Calculated properties

Calculations on RhSnS (P2_1/c) (temperature: 300, grain: 50) with r²SCAN+rVV10 yield a lattice thermal conductivity along the most conductive direction at 300 K (BTE, r2SCAN) of 16.65 W/(m K), an isotopically pure average lattice thermal conductivity at 300 K (r2SCAN, BTE) of 16.09 W/(m K), a relative weight of four-phonon processes in the scattering of heat-conducting phonons at 300 K (r2SCAN Boltzmann transport) of 2.5 %, a mean free path above which phonons carry half of the heat at 300 K (Boltzmann transport, r²SCAN) of 141.3 nm, a κL along a at 300 K (BTE, r2SCAN) of 16.22 W/(m K) and a lattice contribution to the thermal conductivity along b at 300 K (Boltzmann transport, r2SCAN meta-GGA) of 15.37 W/(m K). Calculations on GeSiS4 (I-4) (gap: HSE06) with the Bethe-Salpeter equation (on r²SCAN's bands) yield a BSE-calculated electron–hole binding energy of the lowest-lying spin-singlet exciton of 0.487 eV, a first bright exciton energy above S1 of 0.000 meV, an offset above S1 of the lowest singlet exciton that is not optically dark of 0.000 meV, a first bright exciton's total oscillator strength of 0.39 per nm³, an oscillator strength of the first bright exciton along its strongest polarization direction of 0.6 per nm³ and a ΔEST of 224.1 meV. Calculations on In4Sb2S9 (P-3c1) with hybrid DFT (HSE06) yield a computed energy gap of 1.46 eV. With DFT (r2SCAN), we obtain for YCo2Si2 (I4/mmm) a ρ_calc of 6.04 g cm⁻³, an E_hull (compound itself excluded from the hull) of -95 meV/atom and a Fermi-level density of states of 0.44 per eV per atom.